| formula | symmetry | system | functional | result | measured |
|---|---|---|---|---|---|
| ordered LiGa0.5Al0.5O2 | I-4, no. 82 | - | HSE06+BSE | electron–hole binding energy of the lowest direct excitonic state 0.781 eV; lowest bright exciton energy 5.308 eV; refractive index at 589 nm including excitonic effects 1.764 | - |
| LiGaSi2O6 | C222, no. 21 | - | HSE06+BSE | electron–hole binding energy of the lowest direct excitonic state 1.347 eV; lowest bright exciton energy 5.512 eV; refractive index at 589 nm including excitonic effects 1.655 | - |
| orthorhombic tridymite (SiO2) | C2221, no. 20 | - | HSE06+BSE | electron–hole binding energy of the lowest direct excitonic state 1.346 eV; refractive index at 589 nm including excitonic effects 1.550 | SiO2 (quartz, P3121): refractive index = 1.553 (at 589.3 nm, 293 K); SiO2 (α-quartz, P3121): exciton binding energy = 0.6 eV (single crystal, approximate, absorption edge minus first exciton peak) |
| t-ZrO2 | - | +2% strain applied along the [001] axis | HSE06+BSE | electron–hole binding energy of the lowest direct excitonic state 0.380 eV; lowest bright exciton energy 5.472 eV; refractive index at 589 nm including excitonic effects 2.331 | ZrO2 (tetragonal, P42/nmc): refractive index = 2.05 (film, visible region, approximate) |